Computed values

tetragonal intermetallic HfIr2Cu (space group P4/mmm)
functional: DFT-LDA
volume: 14 Å³/atom

Ti3Ru4Zn (space group R-3m)
functional: GGA-PBEsol
volume: 14 Å³/atom

Hf3Pt2NiAl3 (space group P-62m)
functional: SevenNet-l3i5 (machine-learned potential)
volume: 17 Å³/atom

monoclinic niobium molybdenum sulfide (NbMo2S4) (space group C2/m)
functional: PET-OMat-S (machine-learned potential)
volume: 17 Å³/atom

orthorhombic intermetallic AlNi5 (space group Cmmm)
functional: SevenNet-0 (machine-learned potential)
volume: 11 Å³/atom

Rb3RhH6 (space group Fm-3m)
functional: HSE
volume: 17 Å³/atom

tetragonal tantalum iridium phosphide (Ta4Ir5P5) (space group I-4), at 6 GPa
functional: r²SCAN
volume: 17 Å³/atom

Ti5Mo4Al (space group P4/mmm)
functional: PET-OMAD-S (machine-learned potential)
volume: 15 Å³/atom